Formula  Symmetry  System  Theory  Remark  Result
(202̄3) Mg₆Ca₃Ge₂Si₃ surface  P6₃/m  -  r²SCAN  perhaps lowered by a distortion  surface energy 0.98 J/m2
IrLaCa₃  P4/mmm  -  r²SCAN  -  mean ε2 of the transitions between bands from 800 to 2500 nm 30.6; mean absorption of a small sphere in water from 700 to 1350 nm 7.7 μm² per μm³; mean absorption of a small sphere in water from 400 to 700 nm 34.1 μm² per μm³
OsRuReB₆  Ama2  -  Meep, on r2SCAN  -  wire-grid extinction ratio at 248 nm 40.5 dB; wire-grid transmittance at 248 nm 40 %
Al₃W₅  P4̄m2  -  r²SCAN  -  density 13.47 g/cm³; cohesive energy 6.29 eV/atom; states at Fermi level 0.609 per eV per atom
AlGeAs  P3m1  -  r²SCAN  -  shear modulus 47 GPa; Young's modulus 116 GPa
Bi₂Ag₄O₅  Pnna  temperature: 300  Boltzmann equation in PET-MAD, on a structure that the potential relaxed and DFT didn't  -  share of the lattice thermal conductivity that is tunnelling between modes at 300 K by the Boltzmann equation in a learned potential 40.31 %; share of the heat-carrying phonons' scattering that is by four-phonon collisions at 300 K by the Boltzmann equation in a learned potential 15.2 %; free path beyond which half of the heat is carried at 300 K by the Boltzmann equation in a learned potential 5.7 nm; lattice thermal conductivity along a at 300 K by the Boltzmann equation in a learned potential 1.13 W/(m K); lattice thermal conductivity along b at 300 K by the Boltzmann equation in a learned potential 0.67 W/(m K); lattice thermal conductivity along c at 300 K by the Boltzmann equation in a learned potential 0.71 W/(m K)
Hf₃GeN  Cmcm  -  r2SCAN, from the optical spectrum  -  plasma energy of the free electrons 3.45 eV
CuGeO3  R-3  -  r2SCAN+U  without scattering by spins  lattice thermal conductivity along a at 300 K by the Boltzmann equation in r2SCAN+U 3.04 W/(m K); lattice thermal conductivity along b at 300 K by the Boltzmann equation in r2SCAN+U 3.04 W/(m K); lattice thermal conductivity along c at 300 K by the Boltzmann equation in r2SCAN+U 3.81 W/(m K); lattice thermal conductivity in its best direction at 300 K by the Boltzmann equation in r2SCAN+U 3.81 W/(m K); mean lattice thermal conductivity with one isotope of each element at 300 K by the Boltzmann equation in r2SCAN+U 3.32 W/(m K)
Ir₁₅Bi₁₂Sb₅S₁₆  R3  -  r2SCAN+rVV10  -  shear modulus 76 GPa; Young's modulus 192 GPa
Sn3Ge4Si  R3m  -  r2SCAN+rVV10  -  volume 26.5 Å³/atom
PtPbO₂  Imma  -  r²SCAN  -  calculated least direct gap 0.39 eV
Li10Au3Zn4GaAl2As10  C222  (151) surface  r²SCAN  -  surface energy 0.50 J/m2
(100) AlNiGe surface  F4̄3m  no spin  r²SCAN  -  work function 4.27 eV
Al₄CoGe  I4/mcm  -  GGA-PBEsol  -  density 4.33 g/cm³; energy above competing phases 99 meV/atom; states at Fermi level 0.36 per eV per atom
Re₂WHfN₆  C222₁  -  r²SCAN  -  density 12.02 g/cm³; cohesive energy 6.59 eV/atom
GaCa₃N  Pm3̄m  spin-orbit: if heavy  phonons alone in r2SCAN, at 300 K  -  phonon-limited resistivity at 300 K 37.01 μΩ cm; mean free path of electrons at 300 K in r2SCAN, with any correction for spin-orbit coupling 4.9 nm
Ga₂SrTe₄  Fddd  -  r2SCANh  -  magnetic moment 0.00 μB/atom
hexagonal YAlO3  P63/mmc  (20-21) surface  r²SCAN  may be polar  surface energy 1.12 J/m2
Na₆Fe₃P₄O₁₆  I4̄3d  -  r2SCAN+U  the magnetic order is undecided  largest atomic moment 3.37 μB; magnetisation 0.00 T; lead of parallel spins over the best other order -1 meV per magnetic atom
Sr₂AgHg₂As₃O₁₂  I4₁/acd  -  HSE  -  calculated band gap 2.62 eV
Re₂Ti₃Ge₃  P6₃/mcm  -  GGA-PBEsol  -  formation energy -0.40 eV/atom
aragonite-type NdBO₃  -  -  r²SCAN  -  formation energy -3.29 eV/atom
Ti₂GaNi₄Li₅O₁₂  C2  -  r²SCAN  -  largest atomic moment 1.62 μB; magnetisation 0.22 T; lead of parallel spins over the best other order -3 meV per magnetic atom
Pd₂LaBaO₄  P4/mmm  -  r²SCAN  -  volume 15.2 Å³/atom